Simulation summary

Task: estimate the DFT (r2SCAN) result for a Fe-for-Ga substitution adjacent to a Li-for-Ga substitution in wurtzite gallium mononitride in P6_3mc (charge -2, Cs symmetry, local vibrational mode: the 4th highest of 9, in a phonon gap) (remark: its lab check passed, but had no case like this).
Answer: ν_harm(¹⁵N) − ν_harm(¹⁴N) for substitution of one N at a distance of 2.02 Å from the defect Li -4.0 1/cm

Q: What does DFT (r2SCAN) give for a La-for-Zr substitution adjacent to a N-for-O substitution in ordered Hf0.5Zr0.5O2 in Pc (polar orthorhombic phase, Hf and Zr in alternate (001) planes, charge +2, at a 3-fold site of O, C1 symmetry, local vibrational mode: the only one) (remark: its lab check passed, but had no case like this)?
A: The Δω_harm (¹⁴N → ¹⁵N at the defect N) is -20.4 1/cm.

Q: What does DFT (r2SCAN) give for an interstitial H atom in alpha-calcium difluoride (charge +1, D2h symmetry, local vibrational mode: the highest of 3, an asymmetric F-H-F stretch) (remark: rough, as the stretch pulls hard on its neighbours)?
A: The harmonic frequency shift on replacing the defect's hydrogen with deuterium is -467.1 1/cm and the H/D wavenumber ratio in the harmonic approximation on deuteration of the defect is 1.384.

Q: What does DFT (r2SCAN) give for a Si-for-In substitution adjacent to interstitial O in bixbyite indium sesquioxide in Ia-3 (charge +1, C1 symmetry, local vibrational mode: the 2nd highest of 5 found about its light atoms, mainly a stretch of O-Si) (remark: its lab check passed, but had no case like this)?
A: The isotopic shift Δν in the harmonic approximation (³⁰Si relative to ²⁸Si at the Si atom of the defect) is -6.1 1/cm and the ¹⁶O → ¹⁸O isotope shift of the harmonic frequency for an O atom 1.70 Å from the defect Si atom is -28.1 1/cm.